Calculated properties

Calculations on Sb(SO4)(OH)·H2O (space group P2_1/c) with r²SCAN+rVV10 yield a formation enthalpy of -1.32 eV per atom.
Calculations on Ba2Bi2Se5 (space group Ima2) with r²SCAN+rVV10 yield a formation enthalpy of -1.22 eV per atom.
Calculations on Bi4HgS7 (space group Cm) with r²SCAN+rVV10 yield a formation enthalpy of -0.40 eV per atom.
Calculations on NdSeCl (space group Pnma) with r²SCAN+rVV10 yield a formation enthalpy of -2.44 eV per atom.
With r²SCAN, we obtain for AgAlP2O7 (space group P21/c) a formation enthalpy of -2.37 eV per atom.
With r²SCAN, we obtain for In6Sn (space group R-3) a formation enthalpy of 0.02 eV per atom.
With r²SCAN, we obtain for NaNp2F8 (space group P-1) a formation enthalpy of -3.90 eV per atom.
With r²SCAN+rVV10, we obtain for InTi3Se6 (space group R-3) a formation enthalpy of -1.17 eV per atom.
With r²SCAN+rVV10, we obtain for Fr2RhO3 (space group Cmcm) a formation enthalpy of -1.13 eV per atom.
Calculations on Y6Pt5Au (space group Cmmm) with r²SCAN yield a formation enthalpy of -1.21 eV per atom.
With r²SCAN, we obtain for CaY3In2 (space group Pmma) a formation enthalpy of -0.51 eV per atom.
Calculations on Sn4GeTe4Se (space group R3m) with r²SCAN+rVV10 yield a formation enthalpy of -0.25 eV per atom.
Calculations on La2Co2Ni15 (space group R-3m) with r²SCAN yield a formation enthalpy of -0.12 eV per atom.
Calculations on KTl2InCl6 (space group R-3) with r²SCAN+rVV10 yield a formation enthalpy of -1.55 eV per atom.
With r²SCAN, we obtain for ErNiGe (space group Pnma) a formation enthalpy of -0.86 eV per atom.
Calculations on TiRhIrCu (space group Pmmm) with r²SCAN yield a formation enthalpy of -0.57 eV per atom.
Calculations on MnPt12Sb3 (space group P4/mmm) with r²SCAN yield a formation enthalpy of -0.24 eV per atom.
With r²SCAN+rVV10, we obtain for Sn5Se5S (space group C2/m) a formation enthalpy of -0.41 eV per atom.
Calculations on FrAgGeO3 (space group C2/m) with r²SCAN yield a formation enthalpy of -1.38 eV per atom.
Calculations on Mg2Zn4Ga5 (space group Immm) with r²SCAN yield a formation enthalpy of 0.03 eV per atom.
With r²SCAN+rVV10, we obtain for Cs4ScNp3S8 (space group R-3m) a formation enthalpy of -1.94 eV per atom.
Calculations on Ni7PdPt4 (space group P-1) with r²SCAN yield a formation enthalpy of -0.06 eV per atom.
Calculations on Na3Pa2ZrTe6 (space group C2/m) with r²SCAN+rVV10 yield a formation enthalpy of -1.08 eV per atom.
With r²SCAN, we obtain for Ti2FeIr (space group Fm-3m) a formation enthalpy of -0.67 eV per atom.